Calculated properties

AsGaIn₅P₅ [P3m1], +1% biaxial strain in the (11-20) plane by GFN1-xTB (tight binding) → lowest q = 0 optical phonon frequency ν_opt (minus sign if imaginary) 25.71 cm-1
GeMoO₈Y₂ [I4̄] by r²SCAN → volume per atom 11.9 Å3/atom